| Crystal | Space group | Case | Theory | Theoretical energy band gap [eV] |
|---|---|---|---|---|
| NiPtSi2Ti2 | Pmn21, #31 | - | PBEsol | 0.0 |
| Cu4InMn | F-43m, #216 | ε_[110] = +3%, uniaxial | PBEsol+SOC | 0.0 |